First-principles data

Crystal & Symmetry & Theory & Result \\
\hline
Zn$_2$Au$_3$Y & P6$_3$/mmc & r2SCAN meta-GGA & average QTAIM charge of Y 1.85 e; average QTAIM charge of Au -0.90 e; average QTAIM charge of Zn 0.42 e \\
Sr5In2Ga & Pbam & r2SCAN meta-GGA & average QTAIM charge of Sr 1.20 e; average QTAIM charge of In -1.97 e; average QTAIM charge of Ga -2.04 e \\